Simulation summary

Compound; Space group; Case; Theory; Remark; Result
alpha-Al2O3; R-3c; interstitial molybdenum; r2SCAN with HSE06 band edges; "a lower state may be missing; less sure for a partly filled d or f shell; a charge may not be stable; the host's gap may be too narrow"; "charge-state transition level (0/-4) referenced to the VBM 7.88 eV; charge-state transition level (0/-4) under the CBM 0.23 eV"
gas-phase dissociation NtBu⁺ (rearranged) → tBu + N⁺; -; parent molecule: tert-butylnitrene; ωB97M-V//ωB97X-D3(BJ); not checked against measurements; fragmentation energy at 0 K 11.63 eV
non-crystalline In–Ga–Zn oxide with [In]:[Ga]:[Zn] = 1:1:4; -; "In atom (with a share of the trapped electrons; neighbours O at 2.10, 2.11, 2.13 and 2.25 Å; nearest metal Zn at 2.63 Å; 2.04 Å from the defect) at an O vacancy holding one H (charge -1; as H on metal; the missing O was bonded to 1 In and 3 Zn; nearest metals Zn at 1.6 Å, Zn at 1.8 Å, In at 2.0 Å, Zn at 2.1 Å and Zn at 3.5 Å)"; LAK on r2SCAN geometries; "such values missed their lab check, which had only other elements; a learned potential made the glass; it may ionize in a larger cell; metals trap two of the electrons, and in HSE06 such forms are almost never as stable as charge +1"; "C_Q (e²qQ/h) of ¹¹⁵In -136 MHz; quadrupole asymmetry parameter η 0.75"
amorphous InGaZnO4 of low density (5.24 g/cm³); -; "O atom (bonded to 3 In and 1 Zn; 2.85 Å from the defect) at an O vacancy (charge 0; the missing O was bonded to 2 In and 2 Zn; nearest metals In at 1.5 Å, Zn at 2.3 Å, In at 2.3 Å, Zn at 3.3 Å and Ga at 3.4 Å)"; r²SCAN; "not checked against measurements; a learned potential made the glass; with the core hole its sign may differ"; "O 1s binding energy shift in the initial-state approximation, relative to the O mean in the pristine film 0.33 eV; O 1s binding energy shift without final-state effects, relative to the same atom in the absence of the defect 0.33 eV"